{"compound": "monoclinic C4H6N8O8", "space_group": "No. 4", "method": "r2SCAN+rVV10", "electron effective mass [m_0]": 27.00}
{"compound": "tetragonal BaNb2O6Ti2", "space_group": "No. 123", "method": "r2SCAN+U", "calculated band gap [eV]": 0.00}
{"compound": "orthorhombic Bi3Cl2KO4", "space_group": "No. 38", "method": "DFT-r2SCAN", "3p-projected electron count per K site in the occupied bands": 6.0, "K 3p-band center vs. VBM (occupied states) [eV]": -11.17, "6s-projected electron count per Bi site in the occupied bands": 1.7, "Bi 6s-band center vs. VBM (occupied states) [eV]": -8.03, "6p-projected electron count per Bi site in the occupied bands": 1.4, "Bi 6p-band center vs. VBM (occupied states) [eV]": -2.95}
{"compound": "BaRhAs", "space_group": "P213", "method": "r2SCAN+rVV10", "absorption cross section per particle volume (C_abs/V) for a small sphere immersed in water, 400 to 700 nm [μm²/μm³]": 19, "absorption cross section per particle volume (C_abs/V) for a small sphere immersed in water, 700 to 1350 nm [μm²/μm³]": 6.9}
{"compound": "monoclinic C12Rh5Tm8", "space_group": "No. 12", "method": "DFT-r2SCAN", "formation energy from the elements [eV/atom]": -0.55}
{"compound": "rhombohedral La2MnO6Sn", "space_group": "No. 148", "method": "r2SCAN+U", "mean net atomic charge of La from Bader analysis [e]": 2.14, "mean net atomic charge of Mn from Bader analysis [e]": 1.54, "mean net atomic charge of Sn from Bader analysis [e]": 2.52, "mean net atomic charge of O from Bader analysis [e]": -1.39}
{"compound": "orthorhombic Cl7Cs3Cu2", "space_group": "No. 68", "method": "r2SCAN+rVV10", "hole effective mass along the a axis [m_0]": 0.96, "hole effective mass along [001] [m_0]": 0.96}
{"compound": "tetragonal FePd2Rh5", "space_group": "No. 139", "method": "DFT-r2SCAN", "ρ × λ (worst axis) [×10⁻¹⁶ Ω m²]": 10.8, "current spin polarisation P [%]": -2}
{"compound": "Co3SiW2 Laves phase", "method": "DFT-r2SCAN", "bulk modulus [GPa]": 315}
{"compound": "cubic AlCrRuTi", "space_group": "No. 216", "method": "DFT-r2SCAN", "local magnetic moment on Ti [Bohr magnetons]": -0.23, "local magnetic moment on Cr [Bohr magnetons]": 2.99, "local magnetic moment on Ru [Bohr magnetons]": 0.09, "local magnetic moment on Al [Bohr magnetons]": -0.04}
{"compound": "orthorhombic H3NaS", "space_group": "No. 26", "method": "DFT-HSE06", "calculated band gap [eV]": 4.43}
{"compound": "trigonal Cr3Mo2V4", "space_group": "No. 164", "method": "DFT-r2SCAN", "ρ × λ (worst axis) [×10⁻¹⁶ Ω m²]": 12.7, "current spin polarisation P [%]": -1}